Calculated properties

Within HSE06, a Ge dangling bond (backed by three O) with added Cl near the interface of nitrided GeO2 on Ge(001) (5.1 Å into the amorphous GeO2 from interface 1) (remark: one site in one model) is found to have a net spin moment (charge state 0) of 0.00 μB, a length of the Cl atom's shortest bond, to Ge (charge state 0) of 2.120 Å and an intrinsic atomic orbital (IAO) charge of the Cl atom (charge state 0) of -0.23 e.
the aqueous cleavage of the Ga-O bond of Ga(OH)2(H2O)-OIn(OH)2(H2O) (a cluster model of an oxide of In, Ga, Zn or Sn, such as IGZO or ITO) by HF2⁻ (3 further explicit waters, etchant at 1 mol/L, an alternative to the lowest path found, a path on which the metal first binds the new group) was studied in PBE0-D3(BJ)/SMD//B3LYP-D4 (remark: this method missed its lab check; the metal has fewer neighbors than in many solids, so may react far more easily than its film; the metal may hold too few waters; ωB97M-V's barriers on metals are below measured ones; forms with a further bridge, which can be much lower, were left out), where its Gibbs energy barrier at 25 °C (largest rise from the reactants or any minimum reached first) equals 35.0 kJ/mol.
an additional rhodium atom in the amorphous Al₂SiO₅ matrix (for q = +1, averaged over cells with only the lowest-energy site of each counted) was studied in r2SCAN (remark: a learned potential made the glass), where its Bader charge of Rh equals 0.59 e and its net spin moment equals 1 μB.
Interstitial Cl in galena (PbS) in Fm-3m was studied in r2SCAN+rVV10 with HSE06 band edges (remark: a lower state may be missing; the guest may have taken a host atom's site; spin-orbit coupling matters here, and is left out; this method missed its lab check), where its transition level above valence band (+1/-1) equals 0.49 eV and its transition level below conduction band (+1/-1) equals 0.32 eV.
CH₃F* on Al-terminated NiAl(100) was studied in rev-vdW-DF2, where its shortest bond from adsorbate F to surface Al equals 2.06 Å, its longest C-H bond length within the adsorbate equals 1.10 Å and its C-F bond length within the adsorbate equals 1.46 Å.
Within DD-PBE0 on r2SCAN geometries, an additional nickel atom in the amorphous HfAl₂O₅ matrix (for q = 0, averaged over cells with only the lowest-energy site of each counted) (remark: not checked against measurements; a learned potential made the glass) is found to have a solution energy (against a free Ni atom) of -1.52 eV.
A Ga atom (bonded to 4 O; 3.88 Å from the defect) at an O vacancy with one H 3.6 Å away (charge -1; as H on metal; the missing O was bonded to 3 In and 1 Ga; the metals nearest to the vacant site are Zn at 1.5 Å, Ga at 1.6 Å, In at 2.5 Å, Zn at 2.8 Å and Zn at 3.5 Å) in amorphous indium gallium zinc oxide with an atomic ratio of In:Ga:Zn = 3:1:2 was studied in r2SCAN (remark: not checked against measurements; a learned potential made the glass; it may ionize in a larger cell; metals trap two of the electrons, and in HSE06 such forms are almost never as stable as charge +1; without the cell's charged background, about 0.2 eV higher per unit of positive charge; with the core hole its sign may differ), where its initial-state Ga 1s binding-energy shift (relative to its element's mean in the defect-free film) equals -0.13 eV and its initial-state Ga 1s binding-energy shift (relative to the same atom without the defect) equals -0.13 eV.
Ta(NMe2)5 adsorbed on bare wurtzite ZnO(10-10) (molecular adsorbate, areal density 0.54 nm⁻²) was studied in HSE06-D3//r2SCAN+rVV10 (remark: not checked against measurements), where its adsorption energy (negative if bound) equals -2.41 eV.
Within r2SCAN, selenium-doped AlSb (F-43m) with a dopant concentration of 2.7×10²⁰ atoms/cm³ (1.56% of the antimony replaced) (neutral impurity centers of point symmetry -43m, periodically repeated, lattice vectors from the r2SCAN+rVV10 pristine crystal) (remark: not checked against measurements) is found to have a mean nearest-neighbor distance of Se of 2.613 Å, a displacement of Se from the lattice site of 0.00 Å and a mean nearest-neighbor distance of the replaced atom in the undoped host of 2.667 Å.
A Ga atom (bonded to 4 O; 2.99 Å from the defect) at an O vacancy holding one H (charge +1; as H on metal; the missing O was bonded to 2 In, 1 Ga and 1 Zn; nearest metals Ga at 1.7 Å, In at 2.2 Å, In at 2.3 Å, Zn at 2.7 Å and Ga at 3.2 Å) in amorphous In-Ga-Zn oxide (In:Ga:Zn = 3:1:1) was studied in r2SCAN (remark: such values missed their lab check; a learned potential made the glass; includes a lasting rearrangement of the glass; the sign means little, as η is near 1), where its quadrupole coupling C_Q of ⁷¹Ga equals 14.6 MHz and its field-gradient asymmetry η equals 0.99.
Within r2SCAN+rVV10 on rescaled rev-vdW-DF2 geometries, Ag in place of one Si atom in the top plane of the Mo/Si-terminated tetragonal MoSi2(110) surface (remark: the same calculation in rev-vdW-DF2 missed its lab check on pure metals; reference state: run without spin, though it may be magnetic) is found to have a segregation energy (from the like site 4.5 Å deep, negative if this site is favored) of -2.59 eV.
Within r2SCAN+rVV10, a shorted FeCAP made of (111)-oriented Pca21 ZrO₂ and Ru(0001) electrodes (6 cation planes thick, hcp Ru strained to fit the film, abrupt single-domain model, polarization counted from cubic fluorite, with 1/2 O removed and 1/2 F added for each outermost cation at its top interface, polarized away from the top interface) (remark: not checked against measurements) is found to have an out-of-plane polarization in the film's middle as a share of the bulk's of 118 %.
An ordered monolayer of the aminosilane C10H17NSi (O-H* + R-SiMe2(NMe2) → O-SiMe2R* + HNMe2, R = phenyl) on hydroxylated alpha-phase Al₂O₃ (11̄02) carrying terminal OH at 4.1 nm⁻² and bridging OH at 4.1 nm⁻² (2.74 × 10¹⁴ molecules/cm², 2 per cell) was studied in r2SCAN+rVV10 on rev-vdW-DF2 geometries (remark: this kind of calculation missed its lab check; such changes were mostly too negative), where its change in work function on coating (the step in the vacuum level, with no band bending) equals 0.12 eV.
Within r2SCAN, a Ga atom (with a share of the trapped electrons; neighbours O at 1.89, 1.92 and 2.09 Å; nearest metal In at 2.66 Å; 2.71 Å from the defect) at interstitial H (charge -1; as a hydroxyl; nearest metals Ga at 2.5 Å, In at 2.7 Å, Ga at 2.7 Å, Ga at 2.9 Å and Ga at 2.9 Å) in amorphous In-Ga oxide (In:Ga = 1:5) (remark: not checked against measurements; a learned potential made the glass; metals trap two of the electrons, and in HSE06 such forms are almost never as stable as charge +1; without the cell's charged background, about 0.2 eV higher per unit of positive charge; with the core hole its sign may differ) is found to have an initial-state Ga 1s binding-energy shift (relative to its element's mean in the defect-free film) of 0.26 eV and an initial-state Ga 1s binding-energy shift (relative to the same atom without the defect) of 0.17 eV.
Within HSE06 ΔSCF on r2SCAN+rVV10 geometries, a Hf atom (bonded to 4 N, and to 2 N of the surface) of intact adsorbed Hf(NMe2)4 on β-Si₃N₄(101̄0) surface with 4.5 NH₂ and 4.5 NH groups per nm² (surface concentration Γ = 0.76 nm⁻²) (remark: not checked against measurements; less sure for a transition metal in a compound) is found to have a core-level Hf 4f7/2 binding-energy shift (relative to Hf bonded to 4 N in gaseous Hf(NMe2)4) of -1.55 eV.
Within r2SCAN+rVV10, a single Sb adatom at an A step (with a square microfacet) of Zn(0001) is found to have a distance to the nearest Zn atom (at the step's foot) of 2.66 Å, a Bader charge (at the step's foot) of -0.26 e and a magnitude of its Hirshfeld spin moment (at the step's foot) of 0.00 μB.
Within r2SCAN with half a core hole, an O atom (neighbours Zn at 1.97 Å (which has 4 O), In at 2.11 Å (4 O), In at 2.17 Å (6 O); 2.33 Å from the defect) at an O vacancy (charge +2; the missing O was bonded to 3 In and 1 Zn; nearest metals In at 2.1 Å, In at 2.2 Å, Zn at 2.3 Å, In at 2.7 Å and Zn at 3.2 Å) in amorphous indium-zinc oxide (2:1 In:Zn) (1 eV broadening applied, energy calibrant: measured ZnO peak) (remark: not checked against measurements; a learned potential made the glass; includes a lasting rearrangement of the glass) is found to have a peak cross-section of the O K-edge absorption (1st of 4 peaks) of 0.92 Mb, a peak cross-section of the O K-edge absorption (2nd of 4 peaks) of 1.05 Mb, a peak cross-section of the O K-edge absorption (3rd of 4 peaks) of 0.59 Mb and a peak cross-section of the O K-edge absorption (4th of 4 peaks) of 0.42 Mb.
A Zn atom (bonded to 5 O; 3.35 Å from the defect) at an O vacancy with one H 2.2 Å away (charge -1; as H on metal; the missing O was bonded to 2 In and 1 Ga; the metals nearest to the vacant site are In at 1.4 Å, In at 1.9 Å, Ga at 2.9 Å, Zn at 3.0 Å and Ga at 3.1 Å) in InGaZnO₄ in a low-density amorphous state at 5.53 g/cm³ was studied in HSE06 on r2SCAN geometries (remark: such values missed their lab check; a learned potential made the glass; it may ionize in a larger cell; metals trap two of the electrons, and in HSE06 such forms are almost never as stable as charge +1), where its quadrupole coupling C_Q of ⁶⁷Zn equals -15.6 MHz.
Within HSE06, a nearest-neighbor Cu_Zn–V_Zn pair in zinc-blende ZnS (in the most stable geometry along its diffusion pathway) (remark: not checked against measurements) is found to have a lowest principal value of the elastic dipole (positive if it expands the crystal) (charge -2, Fermi level at the valence band top) of -5.4 eV, a middle principal value of the elastic dipole (positive if it expands the crystal) (charge -2, Fermi level at the valence band top) of -3.2 eV and a highest principal value of the elastic dipole (positive if it expands the crystal) (charge -2, Fermi level at the valence band top) of -3.0 eV.
Within rev-vdW-DF2, CO-precovered Ru(0001) (9.8 CO per nm²) with adsorbed CH₃CH(CH₃)OH (A = 1.02 nm²) is found to have a net Bader charge on the adsorbate of 0.15 e, a work function change on adsorption of -0.84 eV and a highest harmonic wavenumber of the adsorbate of 3501 cm-1.
A nearest-neighbor Ba_Hf–Liᵢ pair in monoclinic HfO₂ in P2₁/c (charge 0, spin 1/2, about C1 symmetry, nucleus: Hf with 7 O at 2.00 to 2.35 Å, 2.13 Å from the atom with the most spin) was studied in PBEsol on HSE06 geometries (remark: this charge is never the stable one), where its net spin on the atom (in its Voronoi cell) equals -0.001 electrons.
Within binary-encounter-Bethe (BEB) theory on G0W0 levels//ωB97X-D3(BJ), gaseous Si(nPr)(OMe) (name: methoxo(propyl)silicon) (remark: not checked against measurements) is found to have a total electron-impact ionization cross section at 10 eV of 0.423 Å², a total electron-impact ionization cross section at 12 eV of 0.987 Å², a total electron-impact ionization cross section at 15 eV of 2.85 Å², a total electron-impact ionization cross section at 20 eV of 6.75 Å², a total electron-impact ionization cross section at 30 eV of 12.3 Å² and a total electron-impact ionization cross section at 50 eV of 16.7 Å².
Within rev-vdW-DF2, outward diffusion of O at the stepped Ir(211) surface (the most weakly bound atom of an adsorbed layer of 5.5 O atoms/nm² (4 per cell), with the others left on the surface, from its most stable site up to 2.15 Å deep to that on the surface) (remark: not checked against measurements; the highest saddle may be that of a move along the surface; rough, as the saddle is mainly a motion of other atoms; the saddle leads to a state with a displaced host atom) is found to have a zero-point correction to the barrier of -0.05 eV and a rate prefactor (300 °C) of 1.1e+13 s⁻¹.
Within HSE06, interstitial O near the interface of SiO2 on the polar faces of GaN (5.1 Å into the GaN from interface 2, the N face, (000-1), of GaN against SiO2, bonded to 4 Ga at charge +2, bonded to 3 Ga at charge -2) (remark: one site in one model; shallow levels aren't counted; includes a wider rearrangement of the stack; the defect moves or rebonds away from this site) is found to have a stable charge with the Fermi level at the VBM of GaN of 2 e and a stable charge with the Fermi level at the CBM of GaN of -2 e.